First-principles data

* orthorhombic LaPt<sub>4</sub>Zn (Cmmm), Mg<sub>Zn</sub> center, 1 out of 6: r²SCAN+SOC D(E) averaged from about 0.4 eV below to about 0.4 eV above E<sub>F</sub> 0.429 states/eV per atom
* Ir7Rh3 (C2/m), (010) surface, 3.8 Å film: LDA (remark: doubtful: it includes the strain energy of another functional's geometry) surface formation energy 3.76 J/m²
* triclinic Y<sub>3</sub>NiAl<sub>3</sub> (P-1): HSE06 D(E) averaged from about 0.4 eV below to about 0.4 eV above E<sub>F</sub> 0.608 states/eV per atom
* tetragonal Ti<sub>2</sub>Pt<sub>2</sub>Pd (P4/mbm), (100) face, film 3.6 angstroms in thickness: HSE06 computed band-gap energy 0.00 eV
* rhombohedral BaMgS<sub>2</sub>O<sub>8</sub> (R-3), Nb<sub>S</sub> center, 1 out of 8: LDA computed max. energy gap near E<sub>F</sub> 5.235 eV, computed E<sub>gap</sub> (HOMO-LUMO) 0.000 eV
* TiV<sub>2</sub>Se<sub>6</sub>, Ti<sub>V</sub><sup>0</sup> center in a sheet, 27-atom cell, chemical potentials of the pure elements: LDA (remark: doubtful: it includes the strain energy of another functional's geometry) energy of formation -1.39 eV
* orthorhombic HfTe<sub>3</sub>Se (Ama2): PET-OMAD-S (machine-learned potential) G<sub>H</sub> 25.86 GPa, Young's modulus E in the Hill approximation 61.08 GPa, Γ-point frequency of the computational cell's topmost phonon branch 184.8 cm^-1, formation energy referenced to the P4/mcc phases of HfTe<sub>4</sub> and HfSe<sub>4</sub> -0.124 meV atom⁻¹, polycrystalline Poisson's ratio ν (Hill average) 0.181, longitudinal acoustic velocity (polycrystalline average) 3.001 km/s
* monoclinic HfTiS<sub>2</sub>Se<sub>2</sub> (Pm), 2D slab, 2-layer: r2SCAN computed min. direct gap 0.232 eV
* rhombohedral Mo<sub>7</sub>Cr (R-3m), V<sub>Mo</sub><sup>0</sup> center (site 1 of 3), supercell size: 32 atoms, chemical potential limit: Cr-rich: mBEEF (remark: doubtful: it includes the strain energy of another functional's geometry) energy of formation 3.24 eV
* tetragonal LiHg<sub>2</sub>AlSe<sub>4</sub> (I-4), Al<sub>i</sub><sup>0</sup> center, 40-atom cell, chemical potentials of the pure elements: r2SCAN energy of formation 1.48 eV
* tetragonal HfZrTi<sub>2</sub>N<sub>4</sub> (P4mm), Pb<sub>Ti</sub> center (site 2 of 2), 1 out of 8: AM05 (remark: doubtful: it includes the strain energy of another functional's geometry) substitutional energy 7.58 eV
* trigonal Pd<sub>2</sub>Ni<sub>2</sub>AgIn<sub>5</sub> (P3m1), (11-20) face, film 6.6 angstroms in thickness: optPBE-vdW computed band-gap energy 0.00 eV
* Fr2ThI6 (P-3m1), (10-10) surface, 7.3 Å film: HISS computed band-gap energy 4.48 eV
* trigonal Pd<sub>2</sub>CuIn (P3m1): PBEsol (remark: without LO-TO splitting) highest-frequency Γ mode without LO–TO splitting 235 cm^-1
* γ′-TaCo<sub>3</sub>, Fe<sub>Ta</sub> center, 1 out of 8: PBEsol D(E) averaged from about 0.4 eV below to about 0.4 eV above E<sub>F</sub> 1.191 states/eV per atom, spin polarization ratio near the Fermi energy 7.00 %, total spin moment per cell 4.305 Bohr magnetons, maximum local spin moment 2.535 Bohr magnetons
* As<sub>2</sub>Te<sub>3</sub>, 2D slab: r2SCAN unit cell dimension a 4.049 Å, thickness excluding van der Waals radii 6.910 Å